Simulation summary

Within r²SCAN+rVV10, AlB2-type YbSi2(11-21)/hexagonal Cd(10-10), coincidence cell 2 is found to have an ideal work of separation of 1.24 J m⁻², a shortest interfacial contact distance of 2.70 Å and a contact potential of -1.16 eV.
Cmcm TaB(111) on I41md NbP(103) was studied in r²SCAN+rVV10, where its ideal work of separation equals 3.39 J m⁻², its shortest interfacial contact distance equals 1.92 Å and its contact potential equals -0.593 eV.
Within r²SCAN+rVV10, tetragonal YSi2(001)/cubic Ir3Ge7(100) is found to have an ideal work of separation of 2.21 J m⁻² and a shortest interfacial contact distance of 2.48 Å.
cubic Ir(111)/trigonal SrMg2N2(0001) was studied in r²SCAN+rVV10 (remark: this method failed a lab check: work of separation), where its ideal work of separation equals 1.81 J m⁻².
Within r²SCAN+rVV10, α-MoGe2(001)/cubic SrS(100) (remark: this method failed a lab check: work of separation) is found to have an ideal work of separation of 0.760 J m⁻².
Within r²SCAN+rVV10, Fm-3m CaF2(111) on Pnma YCuS2(001) is found to have an ideal work of separation of 0.360 J m⁻², a shortest interfacial contact distance of 2.05 Å and an interface dipole potential step ΔV of -0.284 eV.
Within r²SCAN+rVV10, L-Mg2NF(001)/cubic GaSb(100), coincidence cell 2 is found to have an ideal work of separation of 1.15 J m⁻², a shortest interfacial contact distance of 1.97 Å and an interface dipole potential step ΔV of -1.22 eV.
Within r²SCAN+rVV10, cubic ScAl3(111)/hexagonal WC(11-20), coincidence cell 2 is found to have an ideal work of separation of 4.06 J m⁻², a shortest interfacial contact distance of 2.13 Å and a contact potential of -0.438 eV.
tetragonal V5Si3(100)/cubic TiN(100) was studied in r²SCAN+rVV10, where its ideal work of separation equals 2.73 J m⁻², its shortest interfacial contact distance equals 1.98 Å and its contact potential equals 0.904 eV.
hexagonal Ru(10-11)/fcc Au(111) was studied in r²SCAN+rVV10, where its ideal work of separation equals 3.45 J m⁻², its shortest interfacial contact distance equals 2.68 Å and its contact potential equals -0.172 eV.
Within r²SCAN+rVV10, hexagonal MoS2(0001)/stannite Cu2CdGeTe4(103) is found to have an ideal work of separation of 0.262 J m⁻², a shortest interfacial contact distance of 2.29 Å and an interface dipole potential step ΔV of -0.106 eV.
Within r²SCAN+rVV10, tetragonal ThOS(001)/trigonal MgAl2C2(0001) is found to have an ideal work of separation of 0.668 J m⁻², a shortest interfacial contact distance of 2.40 Å and an interface dipole potential step ΔV of 0.756 eV.
Pmn21 Ag3PS4(010) on F-43m AlP(111)A was studied in r²SCAN+rVV10, where its ideal work of separation equals 1.14 J m⁻², its shortest interfacial contact distance equals 2.35 Å and its interface dipole potential step ΔV equals 0.461 eV.
Within r²SCAN+rVV10, Fm-3m SrTe(100) on I-4 Cu2ZnSnS4(100) is found to have an ideal work of separation of 0.474 J m⁻², a shortest interfacial contact distance of 2.53 Å and an interface dipole potential step ΔV of -1.44 eV.
Fd-3m HfMo2(111) on I41/a BaAu2O4(110) was studied in r²SCAN+rVV10 (remark: this method failed a lab check: work of separation), where its ideal work of separation equals 5.50 J m⁻².
orthorhombic CaSO4(100)/monoclinic CuNbO3(110) was studied in r²SCAN+rVV10, where its ideal work of separation equals 0.894 J m⁻², its shortest interfacial contact distance equals 2.20 Å and its interface dipole potential step ΔV equals -0.349 eV.